{"compound": "AgCdInSe3", "space_group": "C2221", "system": "(110) surface, slab: large", "method": "the study of adsorption in HSE06 (starting from r2SCAN+rVV10's structures)", "remark": "at this coverage", "hydrogen adsorption energy calculated with the HSE06 hybrid functional [eV]": 1.59}
{"compound": "Er4PdTe3", "space_group": "Cmmm", "method": "r2SCAN+rVV10", "formation energy [eV per atom]": -1.34}
{"compound": "YTa3N6", "space_group": "P2_1/m", "method": "PBEsol, harmonic", "lowest Γ-point optical phonon frequency (PBEsol, negative if imaginary) [cm-1]": 36, "PBEsol maximum zone-center phonon frequency without the nonanalytic term [cm-1]": 795, "PBEsol-calculated frequency of the lowest-lying cell-doubling phonon (negative for an unstable mode) [cm-1]": 29, "GGA-PBEsol frequency of the leading phonon instability (negative, 0 if absent) [cm-1]": 0, "highest phonon frequency calculated with PBEsol [cm-1]": 797, "⟨ωph⟩ from PBEsol [cm-1]": 378}
{"compound": "LaNd2Ir", "space_group": "Pnma", "method": "r2SCAN+rVV10", "mean atomic volume [Å³ per atom]": 30.0}
{"compound": "Fe4AlGe", "space_group": "C2/m", "method": "r2SCAN+rVV10", "density [g/cm³]": 7.27, "formation energy ΔEcp relative to the most competing phases [meV/atom]": 36, "cohesion energy [eV per atom]": 4.70, "N(EF) [per eV per atom]": 0.42}
{"compound": "Hf4SiN2H", "space_group": "Cmcm", "method": "r²SCAN", "density [g/cm³]": 12.28, "cohesion energy [eV per atom]": 6.48, "N(EF) [per eV per atom]": 0.345}
{"compound": "Ti4CuN2", "space_group": "R-3m", "system": "(0001) surface", "method": "r²SCAN", "surface energy γ [J m⁻²]": 1.90}
{"compound": "Heusler Rh2MnGe", "method": "r²SCAN", "density [g/cm³]": 10.07, "formation energy ΔEcp relative to the most competing phases [meV/atom]": -15, "cohesion energy [eV per atom]": 5.08, "N(EF) [per eV per atom]": 0.28}
{"compound": "Rb2CuF5", "space_group": "Pnma", "method": "r²SCAN", "G [GPa]": 22, "modulus of elasticity [GPa]": 56}
{"compound": "VFeAs2", "space_group": "Pbcn", "method": "r²SCAN", "density [g/cm³]": 7.03, "formation energy ΔEcp relative to the most competing phases [meV/atom]": 21, "cohesion energy [eV per atom]": 4.13, "N(EF) [per eV per atom]": 0.39}
{"compound": "Ca6Sn2O", "space_group": "Fm-3m", "system": "interstitial Cu", "method": "a hydrogen-like model (on r2SCAN's band mass)", "remark": "a hydrogen-like estimate", "position of the defect's donor level below E_CBM [eV]": 0.00, "deepest defect energy level (above the VBM or below the CBM, whichever is closer) [eV]": 0.00}
{"compound": "Tb2Er3Si4", "space_group": "P2_1/c", "method": "r²SCAN", "remark": "4f moments left out; the magnetic order is undecided", "highest magnetic moment on any atom [μ_B]": 0.07, "Js [T]": 0.05, "absolute spin polarisation at the Fermi level [%]": 6, "ferromagnetic stabilization energy relative to the lowest competing magnetic order [meV per magnetic atom]": 2}
{"compound": "HfGeSe", "space_group": "P4/nmm", "method": "r2SCAN+rVV10", "net spin moment [Bohr magnetons per atom]": 0.00}
{"compound": "Cu4Te5Se", "space_group": "Pmmn", "method": "r²SCAN", "mean atomic volume [Å³ per atom]": 24.0}
{"compound": "Mn6GeSi", "space_group": "P4/mmm", "method": "r²SCAN", "net spin moment [Bohr magnetons per atom]": 0.28}
{"compound": "NbSi15B8P8", "space_group": "C2", "method": "r²SCAN", "remark": "the magnetic order is undecided", "net spin moment [Bohr magnetons per atom]": 0.03}
{"compound": "ordered Mg0.5Zn0.5S", "space_group": "P-4m2", "system": "(113) face", "method": "r²SCAN", "surface energy γ [J m⁻²]": 0.78}
{"compound": "SnSb4Se8", "space_group": "F-43m", "method": "DD-r2SCANH with spin-orbit coupling", "calculated band gap Eg [eV]": 0.89}
{"compound": "stannite-type CuZn2InS4", "method": "r2SCAN+rVV10", "Wulff shape elongation": 1.06, "flatness of the Wulff polyhedron": 1, "percentage area of the main crystallographic form in the equilibrium habit [%]": 54, "average surface energy of the equilibrium crystal shape [J m⁻²]": 0.71, "formation energy of a 5 nm nanoparticle [eV per atom]": -0.683, "sphericity of the Wulff shape": 0.93}
{"compound": "Sc5GeS4", "space_group": "I4/m", "method": "r²SCAN", "density [g/cm³]": 3.85, "formation energy ΔEcp relative to the most competing phases [meV/atom]": 5, "cohesion energy [eV per atom]": 5.49, "N(EF) [per eV per atom]": 0.41}
{"compound": "MnSc7V8O32", "space_group": "P1", "method": "r²SCAN", "calculated band gap Eg [eV]": 1.17}
{"compound": "HfOsSi", "space_group": "Ima2", "method": "r²SCAN", "Wulff shape elongation": 1, "flatness of the Wulff polyhedron": 1.09, "percentage area of the main crystallographic form in the equilibrium habit [%]": 48, "average surface energy of the equilibrium crystal shape [J m⁻²]": 2.39, "formation energy of a 5 nm nanoparticle [eV per atom]": -0.610, "sphericity of the Wulff shape": 0.94}
{"compound": "K2Ag4In3", "space_group": "C2/m", "system": "(203) face", "method": "r²SCAN", "surface energy γ [J m⁻²]": 0.42}
{"compound": "SrCa2CdO4", "space_group": "R-3m", "method": "r²SCAN", "net spin moment [Bohr magnetons per atom]": 0.00}